Na₂CdSbH (P4/mmm, no. 123) | PET-MAD-S 1.6 (machine-learned potential) | bulk modulus B 37 GPa
Bi4SSeTe4 (Cm) | rVV10 | bulk modulus B 36 GPa